Mo8Ru in I4/mmm, neutral Ru-on-Mo antisite (next to 8 Mo), 27-atom cell | r2SCAN | average nearest-neighbor outward relaxation at the defect site: 0.015 Å | max. displacement of host atoms: 0.031 Å
Y₃GaSi₃ in Imm2, orthorhombic, (010) slab, 10.4 Å thick film | HSE06 | E_vac − E_F: 3.84 eV
WMn4Al in F-43m | HSE06 | DOS within ~0.4 eV of E_F: 0.396 states/eV per atom | spin polarisation near the Fermi level: -39.82 % | max. atomic spin moment m_s: 3.982 μB
Ag₂In₂SO₃ in Pm, monoclinic | r2SCAN (remark: doubtful: the cell and its end members may not have kept one structure) | energy of mixing ΔE_mix (reference states: AgInO₂ and AgInS₂, both in space group R-3m): 89.56 meV atom⁻¹
Sr₂Ag₂In in C2/c, monoclinic, (010) slab, 12.2 Å thick film | r2SCAN | mean nearest-neighbour distance: 3.002 Å | height difference between the highest and lowest nuclei in the film: 11.01 Å | minimum nearest-neighbour distance: 2.764 Å
La₃Cu₂Sn₂ in Immm, orthorhombic, (100) slab, 4.4 Å thick film | PBEsol | E_vac − E_F: 2.92 eV
CaAs₂ in P2₁/m, monoclinic, (010) slab, 5.7 Å thick film | r2SCAN | electron affinity χ: 3.80 eV
ordered CdS₀.₈₇₅Se₀.₁₂₅ in Pmm2, orthorhombic, neutral sulfur-site vacancy (VS) (site 1 of 5), calculated in a cell of 32 atoms | PBEsol | calculated width of the largest electronic gap close to E_F: 1.289 eV | calculated E_gap (HOMO-LUMO): 1.289 eV
Y₂Ni₂Cu₃ in C2/m, monoclinic | r2SCAN | DOS within ~0.4 eV of E_F: 0.565 states/eV per atom
Pb₂HgS₂I₂ in C2/m, monoclinic | HISS | calculated direct gap E_g,dir: 3.358 eV | harmonic average of the effective mass of holes over crystal directions: 3.228 mₑ
Mo2Br7Cl in Cm | rVV10 | isotropic shear modulus μ (Hill approximation): 10.84 GPa | isotropic Young's modulus in the Voigt–Reuss–Hill (VRH) scheme: 28.03 GPa | maximum phonon frequency at Γ (simulation cell): 337.6 cm^-1 | max. atomic spin moment m_s: 0.720 μB | energy of mixing ΔE_mix (reference states: MoBr₄ and MoCl₄, both in space group C2/m): 1.862 meV atom⁻¹ | ν (Hill average): 0.294
TlMnAsI6 in P312, neutral I vacancy, 27-atom cell | r2SCAN | net magnetic moment of the simulation cell (spin only): 16 μB | max. atomic spin moment m_s: 4.615 μB
CsPbBr₃ in Cmcm, orthorhombic, sulfur-for-bromine substitution (SBr) (4-fold site), 1 in every 18 substituted | HSE06 (remark: doubtful: it includes the strain energy of another functional's geometry) | ΔE_sub: 2.86 eV
Ag₃Cu₇ in P4mm, tetragonal | MACE-MPA-0 (machine-learned potential) | second-order elastic constant C44: 61.51 GPa | ν (Hill average): 0.365 | polycrystalline longitudinal sound velocity: 4.090 km/s | transverse wave speed c_T in a polycrystalline solid: 1.885 km/s | elastic-constant Debye temperature T_D: 263.1 K
YNiCuZn in R3m, rhombohedral, neutral zinc-site vacancy (VZn), pure-element reservoirs, 32-atom supercell | PBEsol | ΔE_f: 1.94 eV
MgMo₂Si₂ in P4/mbm, tetragonal, (100) slab, 6.6 Å thick film | HSEsol | calculated bandgap energy: 0.00 eV
CaBiO₂Br in P2₁/m, monoclinic | HSE06 | calculated bandgap energy: 4.29 eV
PdAl2 in Fm-3m, Co substituting for Pd, 1 in 8 | HSE06 (remark: doubtful) | ΔE_sub: 1.83 eV
Hf2PdH2 in I4/mmm, neutral Hf vacancy, 25-atom cell, from the pure elements | PBEsol | ΔE_f: 1.97 eV
In₆AlP₆Sb in R3m, rhombohedral, neutral antisite antimony on the phosphorus sublattice (SbP) (site 6 of 6), pure-element reservoirs, 42-atom supercell | r2SCAN | ΔE_f: 0.64 eV
Na₃Ba₂SrAsSb₂ in Amm2, orthorhombic | PBEsol | E_form: -0.86 eV/atom
CaY₂Te₃ in P-3m1, trigonal, neutral tellurium-site vacancy (VTe) (next to 6 Y), calculated in a cell of 24 atoms | PBEsol | DOS within ~0.4 eV of E_F: 0.497 states/eV per atom
Ti2W2C3 in C2/m | PBEsol | cell volume per atom: 11.0 Å³/atom
Rb₂Tl₃AgO₂S in Pmm2, orthorhombic | r2SCAN (remark: doubtful: the gap is so narrow that the bands may be inverted) | electron effective mass: 0.55 mₑ